olivine-type SnMg2Se4 by Boltzmann equation in r²SCAN+rVV10 => share of the lattice thermal conductivity that is tunnelling between modes at 300 K by the Boltzmann equation in r2SCAN 10.00 %, ratio of the best direction's lattice thermal conductivity to the worst's at 300 K by the Boltzmann equation in r2SCAN 1.91, lattice thermal conductivity in its worst direction at 300 K by the Boltzmann equation in r2SCAN 1.46 W/(m K), mean width of the phonons, as a share of their frequency, at 300 K by the Boltzmann equation in r2SCAN 2.90 %, mean lattice thermal conductivity in r2SCAN with dispersion forces at 300 K 2.2 W/(m K)
GaCdON (Pmc21, orthorhombic) by Boltzmann equation in r²SCAN => share of the lattice thermal conductivity that is tunnelling between modes at 300 K by the Boltzmann equation in r2SCAN 0.48 %, mean width of the phonons, as a share of their frequency, at 300 K by the Boltzmann equation in r2SCAN 1.09 %
SiSe (Cmc21, orthorhombic) by Boltzmann equation in r²SCAN+D4 => share of the lattice thermal conductivity that is tunnelling between modes at 300 K by the Boltzmann equation in r2SCAN 0.70 %, mean width of the phonons, as a share of their frequency, at 300 K by the Boltzmann equation in r2SCAN 1.53 %
ZrSr4N4 (P-1, triclinic) by Boltzmann equation in r²SCAN+rVV10 => share of the lattice thermal conductivity that is tunnelling between modes at 300 K by the Boltzmann equation in r2SCAN 12.96 %, ratio of the best direction's lattice thermal conductivity to the worst's at 300 K by the Boltzmann equation in r2SCAN 1.25, lattice thermal conductivity in its worst direction at 300 K by the Boltzmann equation in r2SCAN 2.65 W/(m K), mean width of the phonons, as a share of their frequency, at 300 K by the Boltzmann equation in r2SCAN 2.93 %, mean lattice thermal conductivity at 300 K by the Boltzmann equation in r2SCAN 2.92 W/(m K)
Ga5As3Te3 (Pmm2, orthorhombic) by Boltzmann equation in r²SCAN+rVV10 => share of the lattice thermal conductivity that is tunnelling between modes at 300 K by the Boltzmann equation in r2SCAN 0.97 %, mean width of the phonons, as a share of their frequency, at 300 K by the Boltzmann equation in r2SCAN 0.72 %
Ca6ZrO8 (Fm-3m) by Boltzmann equation in r²SCAN => share of the lattice thermal conductivity that is tunnelling between modes at 300 K by the Boltzmann equation in r2SCAN 5.56 %, ratio of the best direction's lattice thermal conductivity to the worst's at 300 K by the Boltzmann equation in r2SCAN 1.00, lattice thermal conductivity in its worst direction at 300 K by the Boltzmann equation in r2SCAN 7.47 W/(m K), mean width of the phonons, as a share of their frequency, at 300 K by the Boltzmann equation in r2SCAN 1.94 %, mean lattice thermal conductivity in r2SCAN at 300 K 7.47 W/(m K)
Cd3Hf2O7 (Cmc21) by Boltzmann equation in r²SCAN => share of the lattice thermal conductivity that is tunnelling between modes at 300 K by the Boltzmann equation in r2SCAN 18.17 %, ratio of the best direction's lattice thermal conductivity to the worst's at 300 K by the Boltzmann equation in r2SCAN 1.15, lattice thermal conductivity in r2SCAN at 300 K in the worst direction 2.54 W/(m K), mean width of the phonons, as a share of their frequency, at 300 K by the Boltzmann equation in r2SCAN 3.11 %, mean lattice thermal conductivity at 300 K by the Boltzmann equation in r2SCAN 2.79 W/(m K)
Ba3SiO5 (I4/mcm, tetragonal) by Boltzmann equation in r²SCAN => share of the lattice thermal conductivity that is tunnelling between modes at 300 K by the Boltzmann equation in r2SCAN 29.00 %, ratio of the best direction's lattice thermal conductivity to the worst's at 300 K by the Boltzmann equation in r2SCAN 1.08, lattice thermal conductivity in its worst direction at 300 K by the Boltzmann equation in r2SCAN 1.30 W/(m K), mean width of the phonons, as a share of their frequency, in r2SCAN at 300 K 6.1 %, mean lattice thermal conductivity at 300 K by the Boltzmann equation in r2SCAN 1.37 W/(m K)
InZn3AgS5 (P1, triclinic) by Boltzmann equation in r²SCAN => share of the lattice thermal conductivity that is tunnelling between modes at 300 K by the Boltzmann equation in r2SCAN 4.00 %, ratio of the best direction's lattice thermal conductivity to the worst's at 300 K by the Boltzmann equation in r2SCAN 1.19, lattice thermal conductivity in its worst direction at 300 K by the Boltzmann equation in r2SCAN 3.62 W/(m K), mean width of the phonons, as a share of their frequency, at 300 K by the Boltzmann equation in r2SCAN 1.80 %, mean lattice thermal conductivity at 300 K by the Boltzmann equation in r2SCAN 3.89 W/(m K)
tetradymite-type Sb2Te2Se by Boltzmann equation in r²SCAN+rVV10 => share of the lattice thermal conductivity that is tunnelling between modes at 300 K by the Boltzmann equation in r2SCAN 8.00 %, ratio of the best direction's lattice thermal conductivity to the worst's at 300 K by the Boltzmann equation in r2SCAN 3.73, lattice thermal conductivity in r2SCAN with dispersion forces at 300 K in the worst direction 0.68 W/(m K), mean width of the phonons, as a share of their frequency, in r2SCAN with dispersion forces at 300 K 3.4 %, mean lattice thermal conductivity at 300 K by the Boltzmann equation in r2SCAN 1.92 W/(m K)
pyrite-type CdSe2 by Boltzmann equation in r²SCAN+rVV10 => share of the lattice thermal conductivity that is tunnelling between modes at 300 K by the Boltzmann equation in r2SCAN 13.08 %, ratio of the best direction's lattice thermal conductivity to the worst's at 300 K by the Boltzmann equation in r2SCAN 1.00, lattice thermal conductivity in its worst direction at 300 K by the Boltzmann equation in r2SCAN 1.70 W/(m K), mean width of the phonons, as a share of their frequency, at 300 K by the Boltzmann equation in r2SCAN 4.29 %, mean lattice thermal conductivity at 300 K by the Boltzmann equation in r2SCAN 1.70 W/(m K), mean lattice thermal conductivity in r2SCAN with dispersion forces at 300 K in grains of 20 nm 0.893 W/(m K)
GaZn2CuTe4 (I-42m, tetragonal) by Boltzmann equation in r²SCAN+rVV10 => share of the lattice thermal conductivity that is tunnelling between modes at 300 K by the Boltzmann equation in r2SCAN 1.06 %, ratio of the best direction's lattice thermal conductivity to the worst's at 300 K by the Boltzmann equation in r2SCAN 1.01, lattice thermal conductivity in its worst direction at 300 K by the Boltzmann equation in r2SCAN 13.01 W/(m K), mean width of the phonons, as a share of their frequency, at 300 K by the Boltzmann equation in r2SCAN 0.99 %, mean lattice thermal conductivity at 300 K by the Boltzmann equation in r2SCAN 13.08 W/(m K)
Sn3KAs3 (Pnma, orthorhombic) by Boltzmann equation in r²SCAN+rVV10 => share of the lattice thermal conductivity that is tunnelling between modes at 300 K by the Boltzmann equation in r2SCAN 5.86 %, ratio of the lattice thermal conductivity in r2SCAN with dispersion forces at 300 K in the best direction to that in the worst 9.95, lattice thermal conductivity in r2SCAN with dispersion forces at 300 K in the worst direction 0.33 W/(m K), mean width of the phonons, as a share of their frequency, in r2SCAN with dispersion forces at 300 K 1.3 %, mean lattice thermal conductivity at 300 K by the Boltzmann equation in r2SCAN 1.47 W/(m K)
Cu2MgSnTe4 (I-42m) by Boltzmann equation in r²SCAN => share of the lattice thermal conductivity that is tunnelling between modes at 300 K by the Boltzmann equation in r2SCAN 1.20 %, ratio of the best direction's lattice thermal conductivity to the worst's at 300 K by the Boltzmann equation in r2SCAN 1.21, lattice thermal conductivity in its worst direction at 300 K by the Boltzmann equation in r2SCAN 5.32 W/(m K), mean width of the phonons, as a share of their frequency, at 300 K by the Boltzmann equation in r2SCAN 1.58 %, mean lattice thermal conductivity at 300 K by the Boltzmann equation in r2SCAN 6.06 W/(m K)
Te2O5 (P21, monoclinic) by Boltzmann equation in r²SCAN => share of the lattice thermal conductivity that is tunnelling between modes at 300 K by the Boltzmann equation in r2SCAN 3.22 %, ratio of the best direction's lattice thermal conductivity to the worst's at 300 K by the Boltzmann equation in r2SCAN 3.08, lattice thermal conductivity in its worst direction at 300 K by the Boltzmann equation in r2SCAN 2.94 W/(m K), mean width of the phonons, as a share of their frequency, at 300 K by the Boltzmann equation in r2SCAN 1.55 %, mean lattice thermal conductivity in r2SCAN at 300 K 6.33 W/(m K)
LiZn2GaS4 (I-42m) by Boltzmann equation in r²SCAN => share of the lattice thermal conductivity that is tunnelling between modes at 300 K by the Boltzmann equation in r2SCAN 0.72 %, ratio of the best direction's lattice thermal conductivity to the worst's at 300 K by the Boltzmann equation in r2SCAN 1.09, lattice thermal conductivity in its worst direction at 300 K by the Boltzmann equation in r2SCAN 15.00 W/(m K), mean width of the phonons, as a share of their frequency, at 300 K by the Boltzmann equation in r2SCAN 1.07 %, mean lattice thermal conductivity at 300 K by the Boltzmann equation in r2SCAN 15.45 W/(m K)
AlGa2N3 (Imm2, orthorhombic) by Boltzmann equation in r²SCAN => share of the lattice thermal conductivity that is tunnelling between modes at 300 K by the Boltzmann equation in r2SCAN 0.07 %, ratio of the best direction's lattice thermal conductivity to the worst's at 300 K by the Boltzmann equation in r2SCAN 1.31, lattice thermal conductivity in its worst direction at 300 K by the Boltzmann equation in r2SCAN 114.24 W/(m K), mean width of the phonons, as a share of their frequency, in r2SCAN at 300 K 0.3 %, mean lattice thermal conductivity at 300 K by the Boltzmann equation in r2SCAN 126.98 W/(m K)
Cu4ZrSe4 (I-42m) by Boltzmann equation in r²SCAN => share of the lattice thermal conductivity that is tunnelling between modes at 300 K by the Boltzmann equation in r2SCAN 6.13 %, ratio of the best direction's lattice thermal conductivity to the worst's at 300 K by the Boltzmann equation in r2SCAN 1.32, lattice thermal conductivity in its worst direction at 300 K by the Boltzmann equation in r2SCAN 1.60 W/(m K), mean width of the phonons, as a share of their frequency, at 300 K by the Boltzmann equation in r2SCAN 3.90 %, mean lattice thermal conductivity in r2SCAN at 300 K 1.94 W/(m K)
SnMgAg2S4 (P-42m, tetragonal) by Boltzmann equation in r²SCAN => share of the lattice thermal conductivity that is tunnelling between modes at 300 K by the Boltzmann equation in r2SCAN 13.12 %, ratio of the best direction's lattice thermal conductivity to the worst's at 300 K by the Boltzmann equation in r2SCAN 1.63, lattice thermal conductivity in its worst direction at 300 K by the Boltzmann equation in r2SCAN 0.75 W/(m K), mean width of the phonons, as a share of their frequency, at 300 K by the Boltzmann equation in r2SCAN 5.68 %, mean lattice thermal conductivity at 300 K by the Boltzmann equation in r2SCAN 1.06 W/(m K), mean lattice thermal conductivity in r2SCAN at 300 K in grains of 20 nm 0.719 W/(m K)
AgIn3Sb2Te2 (P-4m2) by Boltzmann equation in r²SCAN+rVV10 => share of the lattice thermal conductivity that is tunnelling between modes at 300 K by the Boltzmann equation in r2SCAN 2.98 %, mean width of the phonons, as a share of their frequency, in r2SCAN with dispersion forces at 300 K 2.7 %
HgBeSi2As4 (I-4, tetragonal) by Boltzmann equation in r²SCAN => share of the lattice thermal conductivity that is tunnelling between modes at 300 K by the Boltzmann equation in r2SCAN 0.71 %, ratio of the best direction's lattice thermal conductivity to the worst's at 300 K by the Boltzmann equation in r2SCAN 1.27, lattice thermal conductivity in its worst direction at 300 K by the Boltzmann equation in r2SCAN 7.68 W/(m K), mean width of the phonons, as a share of their frequency, at 300 K by the Boltzmann equation in r2SCAN 0.78 %, mean lattice thermal conductivity in r2SCAN at 300 K 9.04 W/(m K)
BeCdS2 (Pna21, orthorhombic) by Boltzmann equation in r²SCAN => share of the lattice thermal conductivity that is tunnelling between modes at 300 K by the Boltzmann equation in r2SCAN 1.97 %, ratio of the lattice thermal conductivity in r2SCAN at 300 K in the best direction to that in the worst 1.2, lattice thermal conductivity in r2SCAN at 300 K in the worst direction 6.98 W/(m K), mean width of the phonons, as a share of their frequency, in r2SCAN at 300 K 1.2 %, mean lattice thermal conductivity at 300 K by the Boltzmann equation in r2SCAN 7.67 W/(m K)
Zr5Sc2O13 (R3, rhombohedral) by Boltzmann equation in r²SCAN => share of the lattice thermal conductivity that is tunnelling between modes at 300 K by the Boltzmann equation in r2SCAN 60.95 %, ratio of the best direction's lattice thermal conductivity to the worst's at 300 K by the Boltzmann equation in r2SCAN 1.16, lattice thermal conductivity in r2SCAN at 300 K in the worst direction 1.81 W/(m K), mean width of the phonons, as a share of their frequency, at 300 K by the Boltzmann equation in r2SCAN 6.50 %, mean lattice thermal conductivity at 300 K by the Boltzmann equation in r2SCAN 1.90 W/(m K)
GaNaGe2O6 clinopyroxene by Boltzmann equation in r²SCAN => share of the lattice thermal conductivity that is tunnelling between modes at 300 K by the Boltzmann equation in r2SCAN 15.23 %, ratio of the best direction's lattice thermal conductivity to the worst's at 300 K by the Boltzmann equation in r2SCAN 1.56, lattice thermal conductivity in its worst direction at 300 K by the Boltzmann equation in r2SCAN 3.00 W/(m K), mean width of the phonons, as a share of their frequency, at 300 K by the Boltzmann equation in r2SCAN 2.96 %, mean lattice thermal conductivity in r2SCAN at 300 K 3.67 W/(m K)
Mg5Te4S (I-4m2) by Boltzmann equation in r²SCAN+rVV10 => share of the lattice thermal conductivity that is tunnelling between modes at 300 K by the Boltzmann equation in r2SCAN 1.29 %, ratio of the best direction's lattice thermal conductivity to the worst's at 300 K by the Boltzmann equation in r2SCAN 1.54, lattice thermal conductivity in its worst direction at 300 K by the Boltzmann equation in r2SCAN 5.59 W/(m K), mean width of the phonons, as a share of their frequency, at 300 K by the Boltzmann equation in r2SCAN 0.91 %, mean lattice thermal conductivity in r2SCAN with dispersion forces at 300 K 7.62 W/(m K)
chalcopyrite InAgSe2 (I-42d, tetragonal) by Boltzmann equation in r²SCAN => share of the lattice thermal conductivity that is tunnelling between modes at 300 K by the Boltzmann equation in r2SCAN 13.56 %, ratio of the best direction's lattice thermal conductivity to the worst's at 300 K by the Boltzmann equation in r2SCAN 1.05, lattice thermal conductivity in its worst direction at 300 K by the Boltzmann equation in r2SCAN 0.80 W/(m K), mean width of the phonons, as a share of their frequency, at 300 K by the Boltzmann equation in r2SCAN 6.37 %, mean lattice thermal conductivity at 300 K by the Boltzmann equation in r2SCAN 0.82 W/(m K), mean lattice thermal conductivity in r2SCAN at 300 K in grains of 20 nm 0.463 W/(m K) [experimental value: thermal conductivity 3 W/(m K) (chalcopyrite, 300 K)]
Sb2Te2S (R-3m, rhombohedral) by Boltzmann equation in r²SCAN+D4 => share of the lattice thermal conductivity that is tunnelling between modes at 300 K by the Boltzmann equation in r2SCAN 16.08 %, mean lattice thermal conductivity at 300 K by the Boltzmann equation in r2SCAN 1.42 W/(m K), mean width of the phonons, as a share of their frequency, at 300 K by the Boltzmann equation in r2SCAN 6.63 %, lattice thermal conductivity in its worst direction at 300 K by the Boltzmann equation in r2SCAN 0.53 W/(m K), ratio of the best direction's lattice thermal conductivity to the worst's at 300 K by the Boltzmann equation in r2SCAN 3.55
K3SbTe3 (P213) by Boltzmann equation in r²SCAN => share of the lattice thermal conductivity that is tunnelling between modes at 300 K by the Boltzmann equation in r2SCAN 33.03 %, ratio of the best direction's lattice thermal conductivity to the worst's at 300 K by the Boltzmann equation in r2SCAN 1.00, lattice thermal conductivity in its worst direction at 300 K by the Boltzmann equation in r2SCAN 0.24 W/(m K), mean width of the phonons, as a share of their frequency, in r2SCAN at 300 K 6.2 %, mean lattice thermal conductivity in r2SCAN at 300 K 0.239 W/(m K)
Cu2Ga2Se3S (C2) by Boltzmann equation in r²SCAN => share of the lattice thermal conductivity that is tunnelling between modes at 300 K by the Boltzmann equation in r2SCAN 1.40 %, ratio of the best direction's lattice thermal conductivity to the worst's at 300 K by the Boltzmann equation in r2SCAN 1.11, lattice thermal conductivity in its worst direction at 300 K by the Boltzmann equation in r2SCAN 6.77 W/(m K), mean width of the phonons, as a share of their frequency, at 300 K by the Boltzmann equation in r2SCAN 2.11 %, mean lattice thermal conductivity in r2SCAN at 300 K 7.05 W/(m K)
BeP2N4 (R-3) by Boltzmann equation in r²SCAN => share of the lattice thermal conductivity that is tunnelling between modes at 300 K by the Boltzmann equation in r2SCAN 0.82 %, ratio of the best direction's lattice thermal conductivity to the worst's at 300 K by the Boltzmann equation in r2SCAN 1.57, lattice thermal conductivity in its worst direction at 300 K by the Boltzmann equation in r2SCAN 79.39 W/(m K), mean width of the phonons, as a share of their frequency, at 300 K by the Boltzmann equation in r2SCAN 0.22 %, mean lattice thermal conductivity in r2SCAN at 300 K 94.5 W/(m K)
Zr2Ba3O7 (I4/mmm, tetragonal) by Boltzmann equation in r²SCAN => share of the lattice thermal conductivity that is tunnelling between modes at 300 K by the Boltzmann equation in r2SCAN 14.27 %, ratio of the best direction's lattice thermal conductivity to the worst's at 300 K by the Boltzmann equation in r2SCAN 1.81, lattice thermal conductivity in its worst direction at 300 K by the Boltzmann equation in r2SCAN 2.03 W/(m K), mean width of the phonons, as a share of their frequency, at 300 K by the Boltzmann equation in r2SCAN 4.46 %, mean lattice thermal conductivity at 300 K by the Boltzmann equation in r2SCAN 3.12 W/(m K), mean lattice thermal conductivity in r2SCAN at 300 K in grains of 20 nm 2.15 W/(m K)
AlGa3N4 (Pm, monoclinic) by Boltzmann equation in r²SCAN => share of the lattice thermal conductivity that is tunnelling between modes at 300 K by the Boltzmann equation in r2SCAN 0.05 %, ratio of the best direction's lattice thermal conductivity to the worst's at 300 K by the Boltzmann equation in r2SCAN 1.30, lattice thermal conductivity in its worst direction at 300 K by the Boltzmann equation in r2SCAN 126.41 W/(m K), mean width of the phonons, as a share of their frequency, at 300 K by the Boltzmann equation in r2SCAN 0.30 %, mean lattice thermal conductivity in r2SCAN at 300 K 141.2 W/(m K)